{"compound": "chromium selenide bromide (CrSeBr)", "space_group": "P3m1, #156", "system": "freestanding sheet, 3 layers", "method": "HSEsol", "net magnetic moment μ [Bohr magnetons per atom]": 1.00}
{"compound": "ZnFePO5", "space_group": "P-1", "system": "neutral Fe vacancy (site 1 of 2), 32-atom cell", "method": "optB88-vdW", "net spin magnetization integrated over the cell [μ_B]": 4, "maximum local spin moment [μ_B]": 3.092}